A (110)-oriented surface of InZnBa$_{2}$ in No. 225 (14.5 Å film) was studied in AM05, where its vacuum work function equals 1.48 eV.
A substitutional palladium impurity at the platinum site (Pd$_{Pt}$) in Ga$_{2}$CuPtY in No. 129 (1 in 6) was studied in PBEsol (remark: doubtful: it relaxed to a cell whose proportions differ from the given one's by over 8%), where its substitutional energy equals 0.39 eV.
A neutral molybdenum vacancy (V$_{Mo}$) in IrMoNbZr in No. 216 (32-atom cell, from the pure elements) was studied in PBEsol, where its ΔE$_{f}$ equals 0.98 eV.
Within r2SCAN+SOC, a substitutional carbon impurity at the boron site (C$_{B}$) in W$_{3}$B$_{2}$ in No. 127 (1 in 12) (remark: doubtful: it includes the strain energy of another functional's geometry) is found to have a substitutional energy of 2.38 eV.
A neutral Mn vacancy in Li2MnZrSe4 in P2/m (32-atom cell, from the pure elements) was studied in HSE06 (remark: not the ground state; doubtful: it includes the strain energy of another functional's geometry), where its ΔE$_{f}$ equals 3.41 eV.
A substitutional tungsten impurity at the silicon site (W$_{Si}$) in ZnSiO$_{3}$ ilmenite (1 in 8) was studied in BLYP (remark: doubtful: it includes the strain energy of another functional's geometry), where its substitutional energy equals 3.89 eV.
Within r2SCAN+D4, a (100)-oriented surface of AgBa$_{2}$SbO$_{6}$ in No. 87 (8.4 Å film) is found to have an E$_{vac}$ − E$_{CBM}$ of 5.46 eV.
InTlZn$_{3}$Se$_{6}$ in No. 146 was studied in PBEsol, where its hole conductivity effective mass (directional harmonic mean) equals 0.154 m_0, its VRH shear modulus G equals 20.61 GPa, its polycrystalline Young's modulus (Hill) equals 53.23 GPa, its elastic stiffness coefficient c$_{11}$ equals 75.91 GPa, its elastic stiffness coefficient c$_{12}$ equals 33.71 GPa and its elastic stiffness coefficient c$_{13}$ equals 19.79 GPa.